DFT (r2SCAN) gives Ti3TaC3 in Cmcm a largest Ta–ligand distance in the first coordination shell of 2.174 Å. AM05 predicts that La10Ag8ZnCu in I4/mmm, No. 139 has a near-Fermi-level density of states (DOS, window half-width ≈ 0.4 eV) of 1.101 states/eV per atom. HISS predicts that Ta3MoO8 in I4/mmm has a V/N of 10.1 Å3/atom. PET-OMat-S (machine-learned potential) predicts that Ru2HfVN4 in R3m, No. 160 has a single-crystal elastic constant C44 of 27.27 GPa, a ν (Hill average) of 0.378, a v_L (polycrystal) of 5.627 km/s, a transverse elastic wave velocity in the polycrystal of 2.496 km/s and an elastic-constant Debye temperature T_D of 386.9 K. DFT (r2SCAN) gives In2Ga3Sb5 in Cm, No. 8 a V/N of 31.3 Å3/atom. rev-vdW-DF2 predicts that SnSiSSe3 in P2_1/m, No. 11 (remark: doubtful) has an electron band mass of 0.32 m₀. DFT (r2SCAN) predicts that Fe9Al2Ga in C2/m, No. 12 (Immm ordering) has a near-Fermi-level density of states (DOS, window half-width ≈ 0.4 eV) of 0.756 states/eV per atom, a near-E_F spin polarization of -52.51 % and a largest atomic spin magnetic moment of 2.504 μ_B. N12-SX predicts that Hf2Zr2Al3 in P6/mmm, No. 191 ((0001) biaxial strain, ε = -1%) has a theoretical electronic band gap of 0.00 eV. DFT (LDA) gives CoNiAgCu in Pmm2, No. 25 (uniaxial [001] strain of +0.5%) a V/N of 11.9 Å3/atom. hybrid DFT (HSE06) gives CuZnAlSe3 in Cm, No. 8 a theoretical electronic band gap of 1.75 eV. OFR2 gives NbIrAgAl in P42/mmc a R at 589 nm of 47.59 %, a n at 589 nm of 3.235, an Im(ñ) at 589 nm of 2.599, a n at 193 nm of 1.736 and an Im(ñ) at 193 nm of 2.505. OFR2 gives TiGaF6 in R-3 an E_form of -2.95 eV atom⁻¹.